hexagonal AgIn5Hf2(BO3)8 in P6_3/m | r²SCAN | calculated band gap: 2.28 eV
Sr6O5S in C2/m | r²SCAN | formation energy: -2.80 eV/atom
monoclinic U3Zr2C5 in C2/m | r²SCAN | bulk modulus: 163 GPa
orthorhombic ZnAl2SiAs4 in Pmn2_1 | HSE | calculated least direct gap: 2.10 eV | calculated band gap with spin-orbit coupling: 1.85 eV | density: 4.16 g/cm³ | energy above competing phases: 11 meV/atom